Within PBEsol, RbCsO (space group F-43m) is found to have a static relative permittivity of 12.9.

Li6SrF8 (space group R-3) was studied in PBEsol, where its static relative permittivity equals 6.8.

MgRaPH (space group P3m1) (under biaxial strain of +1% in the (0001) plane, other dimensions fixed) was studied in r²SCAN+D3(BJ), where its static relative permittivity equals 14.2.

Al3BP3As (space group Pmm2) (+1.5% (001) biaxial strain) was studied in r²SCAN (remark: doubtful), where its static relative permittivity equals 10.4.

PdCaO3 (space group C2/m) was studied in PBEsol, where its static relative permittivity equals 22.8.

Within r²SCAN, HfBa4Ge3O12 (space group P4/mmm) is found to have a static relative permittivity of 54.0.

Within PBEsol, InYF4 (space group C2/c) (at the lattice parameters of ScInF4) is found to have a static relative permittivity of 25.6.

Within r²SCAN, SnMgP2O8 (space group C2/m) (-1% (100) biaxial strain) is found to have a static relative permittivity of 7.5.

Within PBEsol, TaLi7O6 (space group R3) (under uniaxial strain of +2.4% in the [0001] direction) is found to have a static relative permittivity of 13.8.

cubic CaSiO3 perovskite (space group Pm-3m) was studied in r²SCAN, where its static relative permittivity equals 19.9. When CaSiO3 (wollastonite, P-1) is measured, the static permittivity is 6.6.

ZnHgMg2Te3S (space group Cm) was studied in r²SCAN, where its static relative permittivity equals 11.2.

BeZn3Te4 (space group R3m) (+6.75% shear strain between [1-100] and [0001]) was studied in r²SCAN, where its static relative permittivity equals 10.0.

Within r²SCAN, In2CdSiO6 (space group R3) (+1.5% (0001) biaxial strain) is found to have a static relative permittivity of 14.6.

Within PBEsol, InCsS2 (space group R-3m) is found to have a static relative permittivity of 14.1.

Mg4Na2Cs2SbAs3 (space group I4mm) (-3.6% (001) biaxial strain) was studied in PBEsol (remark: doubtful), where its static relative permittivity equals 12.3.

CdMg3S3Se (space group Pmm2) was studied in r²SCAN, where its static relative permittivity equals 7.0.